Simulation summary

## Li3HF2 (P-3m1)
DFT-r2SCAN results
ρ: 2.068 g cm⁻³
mean nearest-neighbour distance: 1.998 Å
unit cell dimension a: 2.824 Å
length of lattice vector c: 6.956 Å
average of the 6 shortest interatomic distances from the Li site: 2.000 Å

## GaLiSSe (I2_12_12_1, no. 24)
DFT-r2SCAN results
ρ: 3.611 g cm⁻³
mean nearest-neighbour distance: 2.360 Å
unit cell dimension a: 5.657 Å
length of lattice vector b: 5.787 Å
length of lattice vector c: 10.54 Å
average distance between Se and its 4 nearest neighbours: 2.466 Å